Computed values

When ScRuP (P-62m, #189) is calculated with PBE, the V/N is 15.0 Å³ per atom.